Computed values

Calculations on Lu<sub>5</sub>Y<sub>11</sub>O<sub>24</sub> (P1, No. 1) with DFT (r2SCAN) (remark: signs depend on the cell's orientation) yield a piezoelectric stress coefficient e<sub>21</sub> of -0.01 C/m², a piezoelectric stress coefficient e<sub>22</sub> of 0.01 C/m², a piezoelectric stress coefficient e<sub>23</sub> of -0.01 C/m², a piezoelectric stress coefficient e<sub>24</sub> of -0.01 C/m², a piezoelectric stress coefficient e<sub>25</sub> of -0.01 C/m² and a piezoelectric stress coefficient e<sub>26</sub> of 0.00 C/m².